Simulation summary

[vdW-DF3-opt2] triclinic W3TaS7Te (P1), neutral missing sulfur atom (site 4 of 7), 24 atoms/cell: density of states within about 0.4 eV of the Fermi level = 0.194 states/eV per atom
[HSEsol] (010)-oriented rhombohedral SnCd2Pb2Se5 surface (R-3m), d_slab = 8.4 Å: electron affinity = 3.59 eV
[r2SCAN] trigonal Ga2Hf8C3N3 (P-3m1), neutral carbon self-interstitial, 48 atoms/cell: density of states within about 0.4 eV of the Fermi level = 0.275 states/eV per atom
[HISS] TaPt5, (110) film, about 14 Å thick ({311} on the underlying cubic axes), with Rh for the outermost Pt: calculated band gap = 0.00 eV
[r2SCAN] tetragonal W2ZnCaO8 (I-4) (remark: doubtful): hole mass (harmonic mean over directions) = 2.048 m_e
[PBEsol] hexagonal Sc5Te3 (P63/mcm): elastic constant C33 = 154.6 GPa, elastic constant C44 = 24.18 GPa, Poisson's ratio (Hill average) = 0.317
[LDA] tetragonal gallium monoarsenide (GaAs) (P42/mnm), (100)-oriented surface, d_slab = 13.8 Å: electron affinity = 4.31 eV; vs measured: GaAs (F-43m): electron affinity 4 eV (single crystal, (100) face, photoemission yield spectroscopy)
[r²SCAN+D3(BJ)] (10-11)-oriented rhombohedral Bi2BaLi4 surface (R-3m), d_slab = 12.4 Å: calculated smallest direct gap = 1.271 eV
[r2SCAN] tetragonal ordered In0.75Ga0.25P0.5As0.5 (P-4m2), lead on the indium site (site 3 of 3), on 1 of 12 sublattice sites: calculated gap between filled and empty levels = 0.000 eV, calculated widest gap near the Fermi level = 0.222 eV
[HSE06] CaV2O6 (C2/m), Sn substituting for V, 1 in 6 (remark: doubtful): calculated widest gap near the Fermi level = 2.704 eV
[r²SCAN+rVV10] tetragonal InIr8 (I4/mmm), copper on the iridium site (next to 2 In and 10 Ir), on 1 of 24 sublattice sites: density of states within about 0.4 eV of the Fermi level = 1.062 states/eV per atom
[PET-MAD-S 1.6 (machine-learned potential)] (100)-oriented tetragonal Cu2HfSi2 surface (I4/mmm), d_slab = 5.5 Å: surface energy = 1.90 J/m2
[r2SCAN] (110)-oriented monoclinic AgCoLa2 surface (P21/m), d_slab = 10.3 Å: surface energy = 0.79 J/m2
[PBEsol] Co2Fe3Mn2, slab model of the (110) surface, roughly 11 angstroms thick, using the ordered phase's crystallographic axes: net moment = 1.83 μB/atom
[PET-OMAD-S (machine-learned potential)] boron carbide (B13C2), indium on the boron site (next to 2 C), on 1 of 26 sublattice sites: substitution energy = 2.65 eV
[PET-OMAD-S (machine-learned potential)] Li2SrAsH (Cmcm): shear modulus (Hill average) = 29.61 GPa, Young's modulus (Hill average) = 70.37 GPa, Poisson's ratio (Hill average) = 0.188, longitudinal speed of sound in a polycrystal = 4.706 km/s, transverse speed of sound in a polycrystal = 2.917 km/s, elastic Debye temperature = 372.9 K
[r²SCAN+rVV10] hexagonal manganous bromide (MnBr2) (P63mc), 2D form, 2-layer slab: net moment = 1.67 μB/atom
[HSE06] orthorhombic Pt3Ti3Ge2Si (Imm2) (remark: doubtful): mean electron mass = 0.56 m_e
[PBEsol] rhombohedral CuCoF6 (R-3), rhodium on the cobalt site, on 1 of 4 sublattice sites (remark: doubtful): substitution energy = 0.33 eV
[r²SCAN+rVV10] orthorhombic cobaltous chromate (CoCrO4) (Cmcm), (110)-oriented surface, d_slab = 13.4 Å: largest spin moment on one atom = 2.683 μB
[r2SCAN] tetragonal ordered In0.25Ga0.5Al0.25P (I-4), neutral gallium antisite on the indium site, 40 atoms/cell: mean outward shift of the defect site's first shell of neighbours = -0.140 Å, largest shift of a host atom = 0.141 Å
[PET-OMAD-S (machine-learned potential)] La2Rh2Au (P4/mbm), neutral La interstitial, 30-atom cell, from the pure elements: defect formation energy = 0.57 eV
[optB88-vdW] C14 Laves phase BaNa2: density of states within about 0.4 eV of the Fermi level = 0.795 states/eV per atom
[r2SCAN] orthorhombic Sn3Ru2Fe (Imma): calculated band gap = 0.00 eV